HSE06 gives an N dangling bond (backed by two Si) with added CH3 near the interface of Si4O5N2 on Si(001) (4.5 Å into the amorphous Si4O5N2 from interface 2) (remark: one site in one model; the site was built around H, so may be tight; a lower structure may be missing; not checked against measurements) a passivation reaction energy (negative if exothermic) exchanging atoms with graphite and H2 molecules (Fermi level at mid-gap of Si) of -1.61 eV and a ΔE$_{pass}$ (from CH$_4$, 1/2 H$_2$ released, E$_F$ at Si midgap, negative if exothermic) of -0.24 eV.
HISS predicts that an O dangling bond (backed by one Si) with added CH3 near the interface of SiO2 on Si(001) (model 2) (3.8 Å into the amorphous SiO2 from interface 2) (remark: one site in one model; its depth differs with its charge; the site was built around H, so may be tight; a lower structure may be missing; not checked against measurements) has a passivation reaction energy (negative if exothermic) exchanging atoms with graphite and H2 molecules (Fermi level at mid-gap of Si) of -1.72 eV and a ΔE$_{pass}$ (from CH$_4$, 1/2 H$_2$ released, E$_F$ at Si midgap, negative if exothermic) of -0.27 eV.